First-principles data

With the study of adsorption in HSE06+D4 (starting from r2SCAN+rVV10's structures), we obtain for the (0001) surface of 1T-ZrSe2 (P-3m1) (remark: at this coverage) a ΔE_ads of H (HSE06-D4) of 1.13 eV.

Calculations on the Y4CN (101) surface (Imma, #74) with the study of adsorption in HSE06+D4 (starting from r2SCAN's structures) yield a ΔE_ads of H (HSE06-D4) of -1.48 eV.

With the study of adsorption in HSE06+D4 (starting from r2SCAN+rVV10's structures), we obtain for the Rb2CuTaSe4 (001) surface (Fddd, #70) a ΔE_ads of H (HSE06-D4) of 1.47 eV.

Calculations on the (010) surface of Cu2MgSiS4 (Pmn21) with the study of adsorption in HSE06+D4 (starting from r2SCAN's structures) yield a ΔE_ads of H (HSE06-D4) of 1.53 eV.

Calculations on the (100) surface of BiInS2 (P21/m) with the study of adsorption in HSE06+D4 (starting from r2SCAN+rVV10's structures) (remark: at this coverage) yield a ΔE_ads of H (HSE06-D4) of 0.81 eV.

Calculations on the wurtzite-stannite Cu2ZnGeS4 (010) surface with the study of adsorption in HSE06+D4 (starting from r2SCAN's structures) yield a ΔE_ads of H (HSE06-D4) of 1.15 eV.

Calculations on the ThMgAu2 (110) surface (Fm-3m, #225) with the study of adsorption in HSE06+D4 (starting from r2SCAN's structures) yield a ΔE_ads of H (HSE06-D4) of -0.43 eV, an energy of adsorption of CO from the D4-corrected HSE06 hybrid functional of -1.66 eV and a ΔΔE_ads(H − CO) with the D4-corrected HSE06 hybrid functional of 1.23 eV.

With the study of adsorption in HSE06+D4 (starting from r2SCAN's structures), we obtain for the Mg2CdTe3 (010) surface (Cc, #9) a ΔE_ads of H (HSE06-D4) of 1.58 eV.